Calculated properties

Formula  Space group  Theory  Permittivity at 633 nm (ε1)  Permittivity at 633 nm (ε2)
Sc3Ru4Al  Pmmm, No. 47  DFT (r2SCAN)  -0.86  6.8
Co2ZrAl  Fm-3m  DFT (r2SCAN)  10  18
LaAuSi  P-6m2, No. 187  DFT (r2SCAN)  2.1  8.9
SrPt2Zn2  I4/mmm, No. 139  DFT (r2SCAN)  2.5  16
Ba4Zn3In  I4/mmm  DFT (r2SCAN)  -7.1  14
Ti2Pd9Sn  P4/mmm, No. 123  DFT (r2SCAN)  -1.6  43
Y8NTe4Se3  R-3m, No. 166  r2SCAN+rVV10  0.54  8.4
Na3Tl2NbSe6  C2/m, No. 12  r2SCAN+rVV10  4.0  5.6
Sr2AuSi  P2_1/m, No. 11  DFT (r2SCAN)  -2.8  11
Sc3Pd4In2  P-3m1, No. 164  DFT (r2SCAN)  -2.8  11
CaSn2As2  R-3m  r2SCAN+rVV10  19  14
Ca3LaIn2  Pmc2_1, No. 26  DFT (r2SCAN)  -5.7  15
BaFe2Ga9  P6/mmm, No. 191  DFT (r2SCAN)  13  40
Ca2Ni2P  C2/c, No. 15  DFT (r2SCAN)  1.8  15
NbV3W4  P4/mmm, No. 123  DFT (r2SCAN)  -0.75  25
ordered Ag3In0.2Al0.8  P4/mmm, No. 123  DFT (r2SCAN)  -18  13
Fe2Ni9Al  P4/mmm  DFT (r2SCAN)  -14  33
CaIrInGa  Cmc2_1, No. 36  DFT (r2SCAN)  -5.9  11
Pd15PtSn4  P4/mmm, No. 123  DFT (r2SCAN)  -6.8  28
Ti2NbSi  P4/mmm, No. 123  DFT (r2SCAN)  -1.4  27
Au3Zn7  C2/m  DFT (r2SCAN)  -25  18
KLi4Cu3F12  Im-3, No. 204  DFT (r2SCAN)  3.2  0.03
FeCo4  I4/m, No. 87  DFT (r2SCAN)  -2.1  12
spinel CuCr2Se4  -  DFT (r2SCAN)  9.0  8.5